Calculated properties

## intermetallic UPdGa (P-62m)
DFT (LDA) results
density of states within about 0.2 eV of the Fermi level: 1.973 states/eV per atom
spin polarisation near the Fermi level: 71.15 %
largest spin moment on one atom: 1.759 μB

## barium bismuth oxide (BaBi2O4) (R-3m), 2D sheet, 2 layers
HISS results
electron affinity: 1.70 eV

## (10-10) intermetallic Mg3RhCu2 surface (P-3m1), 11.4 Å film
DFT (r2SCAN) results
surface energy: 1.30 J/m2

## rubidium rhenium iodide (Rb2ReI6) (Fm-3m)
SevenNet-l3i5+D3(BJ) (machine-learned potential) results
remark: not the ground state; without LO-TO splitting
highest zone-center phonon frequency: 156 cm-1